{"compound": "(001)-oriented monoclinic HfO2 after surface hydroxylation (7.6 × 10¹⁴ OH/cm² in bridging sites)", "system": "surface O atom (bonded to Hf, and to C of the adsorbate; 0.9 Å above the adsorbate-free surface's top heavy atom) beside intact adsorbed CO2, θ = 0.95 nm⁻²", "method": "PBEsol ΔSCF on r2SCAN+rVV10 geometries", "remark": "its lab check passed, but had no case like this; a bond of the surface opens", "BE(O 1s) relative to E_vac of the surface prior to adsorption (single-line experimental calibration) [eV]": 536.61, "O 1s binding energy shift relative to the substrate peak [eV]": 1.21}
{"compound": "amorphous SiO2 with 4.1 OH per nm²", "system": "surface O atom (bonded to Si, and to Al of the adsorbate; 0.6 Å below the adsorbate-free surface's top heavy atom; one of 2 alike) beside the adsorbed product of the step O-H* + O-AlBr2* → (O)2AlBr* + HBr (earlier: AlBr3 monomer binds at O-H and loses Br as HBr), coverage 0.69 per nm²", "method": "r2SCAN ΔSCF on r2SCAN+rVV10 geometries", "remark": "its lab check passed, but had no case like this; one small patch, and a learned potential made the glass; the surface is metastable, as it has a lower form; the product may have lower forms", "BE(O 1s) relative to E_vac of the surface prior to adsorption (single-line experimental calibration) [eV]": 537.08, "O 1s binding energy shift relative to the substrate peak [eV]": -1.12, "ΔBE_initial(O 1s) vs. substrate peak [eV]": -1.10, "core-hole screening contribution to the O 1s BE shift relative to the substrate signal [eV]": -0.02}
{"compound": "hydroxylated α-Al2O3(0001), with 15.3 bridging OH per nm²", "system": "surface O atom (bonded to H and 2 Al, and to Al of the adsorbate; donating 2 H bonds to O; level with the adsorbate-free surface's top heavy atom; one of 3 alike) beside intact adsorbed AlI3, coverage 0.73 per nm²", "method": "r2SCAN ΔSCF on r2SCAN+rVV10 geometries", "remark": "its lab check passed, but had no case like this", "BE(O 1s) relative to E_vac of the surface prior to adsorption (single-line experimental calibration) [eV]": 536.30, "O 1s binding energy shift relative to the substrate peak [eV]": 2.06, "ΔBE_initial(O 1s) vs. substrate peak [eV]": 1.65, "core-hole screening contribution to the O 1s BE shift relative to the substrate signal [eV]": 0.41}